Calculated properties

| formula | space group | case | functional | result |
|---|---|---|---|---|
| orthorhombic TiGeO4 | No. 65 | +0.75% uniaxial strain along [001] | PBEsol | minimum optical phonon frequency ω_min at the Γ point (imaginary modes negative) 112.9 1/cm; orientation-averaged phonon thermal conductivity at room temperature 18.25 W m⁻¹ K⁻¹; average lattice thermal conductivity of the isotopically pure crystal at room temperature 18.54 W m⁻¹ K⁻¹ |
| NbTiMo4 | P3m1 | - | PBEsol | minimum optical phonon frequency ω_min at the Γ point (imaginary modes negative) 180.1 1/cm; ρ_ph(300 K) in the ab plane 7.809 μΩ cm; c-axis electron-phonon resistivity at room temperature 8.996 μΩ cm; electron-phonon mass enhancement parameter λ 0.305; electronic mean free path at room temperature 10.91 nm |
| rhombohedral ordered BaGa0.5Al0.5 | No. 160 | +3% biaxial strain in the (0001) plane | HSE06 | minimum optical phonon frequency ω_min at the Γ point (imaginary modes negative) 51.66 1/cm |
| triclinic W8NbMo intermetallic | No. 2 | - | PET-OMAD-S (machine-learned potential) | minimum optical phonon frequency ω_min at the Γ point (imaginary modes negative) 132.1 1/cm |
| tetragonal Ta3Tl intermetallic | No. 123 | at 1.5 GPa | HISS | minimum optical phonon frequency ω_min at the Γ point (imaginary modes negative) 116.0 1/cm |
| IrAg2Cu3 | P2/m | - | r²SCAN | minimum optical phonon frequency ω_min at the Γ point (imaginary modes negative) 57.45 1/cm |
| tetragonal SrRhGa intermetallic | No. 129 | +1.5% biaxial strain in the (001) plane | HISS | minimum optical phonon frequency ω_min at the Γ point (imaginary modes negative) 92.27 1/cm |
| cubic BaSrAgBi intermetallic | No. 216 | - | r²SCAN | minimum optical phonon frequency ω_min at the Γ point (imaginary modes negative) 52.33 1/cm |
| orthorhombic ordered SnS0.25Se0.75 | No. 47 | - | r²SCAN | minimum optical phonon frequency ω_min at the Γ point (imaginary modes negative) -102.3 1/cm |
| InGaSe2I2 | Cm | +0.75% biaxial strain in the (010) plane | r²SCAN+D3(BJ) | minimum optical phonon frequency ω_min at the Γ point (imaginary modes negative) 26.83 1/cm |
| trigonal YTi2N3 (yttrium titanium nitride) | No. 164 | - | HISS | minimum optical phonon frequency ω_min at the Γ point (imaginary modes negative) 158.4 1/cm |
| NaIrSe2 | R3m | - | PET-MAD-S 1.6 (machine-learned potential) | minimum optical phonon frequency ω_min at the Γ point (imaginary modes negative) 107.7 1/cm |
| GaAl4PSb4 | R3m | - | r²SCAN | minimum optical phonon frequency ω_min at the Γ point (imaginary modes negative) 39.21 1/cm |
| rhombohedral Ca2PdAl3 intermetallic | No. 166 | - | PBEsol | minimum optical phonon frequency ω_min at the Γ point (imaginary modes negative) 112.8 1/cm; ρ_ph(300 K) in the ab plane 14.89 μΩ cm; c-axis electron-phonon resistivity at room temperature 14.43 μΩ cm; electron-phonon mass enhancement parameter λ 0.328; electronic mean free path at room temperature 9.653 nm |
| HgZnSe2 | I-42d | at 4.5 GPa | HISS | minimum optical phonon frequency ω_min at the Γ point (imaginary modes negative) 30.40 1/cm |
| tetragonal Ca2OPo | No. 129 | - | r²SCAN | minimum optical phonon frequency ω_min at the Γ point (imaginary modes negative) 47.61 1/cm; relative permittivity ε_r (electronic contribution, averaged over directions) 5.758; directionally averaged long-wavelength refractive index 2.400; optical anisotropy Δn (n_e − n_o) -0.152 |
| trigonal SrTlO6I | No. 149 | - | PBEsol | minimum optical phonon frequency ω_min at the Γ point (imaginary modes negative) 57.75 1/cm; relative permittivity ε_r (electronic contribution, averaged over directions) 3.877; directionally averaged long-wavelength refractive index 1.969 |
| monoclinic HfSnSi2CGe3 | No. 8 | - | HSE06 | minimum optical phonon frequency ω_min at the Γ point (imaginary modes negative) 47.29 1/cm |
| rhombohedral Li2ZrI6 (lithium zirconium iodide) | No. 148 | - | HSE06+D3 | minimum optical phonon frequency ω_min at the Γ point (imaginary modes negative) 45.94 1/cm |
| monoclinic SbS2 | No. 12 | - | r²SCAN+D3(BJ) | minimum optical phonon frequency ω_min at the Γ point (imaginary modes negative) 45.43 1/cm |
| Rb2AuH5 | I4mm | - | HISS+SOC | minimum optical phonon frequency ω_min at the Γ point (imaginary modes negative) 62.58 1/cm |
| tetragonal ZrPtPd2 intermetallic | No. 123 | - | vdW-DF2 | minimum optical phonon frequency ω_min at the Γ point (imaginary modes negative) 100.6 1/cm |
| orthorhombic Ta2FeCoNi4 intermetallic | No. 65 | - | PET-OMat-S (machine-learned potential) | minimum optical phonon frequency ω_min at the Γ point (imaginary modes negative) 84.50 1/cm |
| rhombohedral InGeTe2 | No. 166 | -0.5% uniaxial strain along [1-100] | PET-OMat-S (machine-learned potential) | minimum optical phonon frequency ω_min at the Γ point (imaginary modes negative) 50.98 1/cm |